Computed values

Compound, Space group, Case, Functional, Remark, Result
Al₃InN₄, Amm2, "(001) biaxial strain, ε = -1.5%", r2SCAN, -, V/N 11 Å³/atom
SrCa3Mg6Ga2, R3m, -, LDA, -, ΔHf -0.2 eV per atom
BIn₃PSb₃, R3m, fixed In₃BAsSb₃ cell, SG4, -, electronic density of states near the Fermi level (within about 0.2 eV) 0.117 states/eV per atom
Al₆As₃N₂P, P3m1, -, SOGGA11-X, -, calculated bandgap 1.7 eV
TiMo7, P4/mmm, -, HISS+SOC, -, electronic density of states near the Fermi level (within about 0.2 eV) 0.356 states/eV per atom
wurtzite-derived Mg₂N₃Sb, Cmc2₁, -1.6% [001] uniaxial strain, r2SCAN, -, calculated lowest direct band-gap energy E_dir 1.948 eV
Br₅Cs₂MoO, I4mm, fixed Cs₂MoOCl₅ cell, HSE06, -, calculated bandgap 2.3 eV
GaAl2Te3, C2/m, -, rVV10, -, hole conductivity effective mass (directional harmonic mean) 0.312 m0; modulus of rigidity (Hill average) 13.76 GPa; aggregate Young's modulus Y (VRH) 34.64 GPa; Voigt-Reuss-Hill Poisson ratio ν_VRH 0.259
InAl2GaAs2Sb2, Pm, "+1.5% biaxial strain in the (010) plane, other dimensions held", r2SCAN, -, lowest optical phonon frequency at Γ (imaginary shown as negative) 46.85 cm⁻¹
Mg2Sc2Ni, I4/mmm, +2% biaxial strain in the (001) plane, r2SCAN, without LO-TO splitting, highest phonon wavenumber at q = 0 (without LO–TO splitting) 281 cm⁻¹
Ga₂PdPt₃Y₂, P3m1, -, r2SCAN, -, V/N 19 Å³/atom
InLiS₂, P-4m2, -, LDA, -, Debye temperature from elastic constants 268.9 K
AuPS₂, Cm, +2.4% [001] uniaxial strain, r2SCAN+D3(BJ), -, lowest optical phonon frequency at Γ (imaginary shown as negative) 92.58 cm⁻¹
BNiScZn₂, P4/mmm, -, HSEsol, -, V/N 13 Å³/atom
SeSnSrTe, Pmm2, -, SevenNet-0 (machine-learned potential), -, V/N 35 Å³/atom
AsBiCaO₆, P312, "(11-20) biaxial strain, ε = +1%", MACE-MPA-0+D3(BJ) (machine-learned potential), -, strain energy per atom 1.350 meV per atom; average in-plane stress (tensile positive) 1.598 GPa
InScZn, F-43m, -, r2SCAN+rVV10, -, V/N 21 Å³/atom
Au₅F₈La, I-4m2, -, PBEsol, doubtful, static k value 10
As₂PS₃Sc₆, C2/m, -, r2SCAN, -, mean interatomic distance between arsenic and its 6 nearest neighbouring atoms 2.673 angstrom; mean interatomic distance between phosphorus and its 6 nearest neighbouring atoms 2.611 angstrom
BaInSr₂, I4/mmm, -, r2SCAN, -, V/N 47 Å³/atom
MgSe₅Zn₄, R3m, -, PBEsol, -, CBM effective mass 0.10 m0
AlLaAg2, R-3m, -, r2SCAN, -, Debye temperature from elastic constants 220.5 K
rock-salt OZn, -, "(110) biaxial strain, ε = +1.5%", PET-OMAD-S (machine-learned potential), -, strain energy per atom 3.907 meV per atom; average in-plane stress (tensile positive) 4.312 GPa
HfSeTe, P3m1, "(0001) biaxial strain, ε = +2%", rVV10, -, lowest optical phonon frequency at Γ (imaginary shown as negative) 75.56 cm⁻¹